DFT results

Q: What does r²SCAN give for a neutral Cs vacancy in Cs2Pt2NiSe4 in Fmmm (36-atom cell, from the pure elements)?
A: The formation energy is 2.9 eV.

Q: What does PBEsol give for CoCrP2(010) surface in No. 11 (7.7 Å slab)?
A: The density of states within about 0.2 eV of the Fermi level is 0.836 states/eV per atom, the spin polarisation near the Fermi level is -9.40 % and the largest spin moment on one atom is 1.271 μB.

Q: What does HSE06 give for LaNi2In(10-10) surface in No. 194 (11.5 Å slab) (remark: doubtful: it includes the strain energy of another functional's geometry)?
A: The surface energy is 1.4 J/m².

In experiments on undoped TiS2 (1T, P-3m1), the band gap is 0.17 eV.
Q: What does HSE06 give for Ta substituting for Ti in cubic TiS2 in Fd-3m (1 in 16)?
A: The theoretical widest gap near the Fermi level is 0.233 eV and the theoretical gap between filled and empty levels is 0.000 eV.

Q: What does LDA give for MgCu4Bi in No. 216?
A: The formation energy is 0.0 eV per atom.

Task: estimate the r²SCAN result for Ta substituting for Hf (site 2 of 2) in HfAs in R3m (1 in 14).
Answer: substitution energy 1.7 eV

Q: What does HSE06 give for Fe8Si(101) surface in No. 139 (9.3 Å slab)?
A: The magnetic moment is 2.5 μB per atom.

Task: estimate the PBEsol result for Pt-site Ga in Pt2Ni3 in No. 139 (sublattice concentration 1/10).
Answer: substitution energy -1.3 eV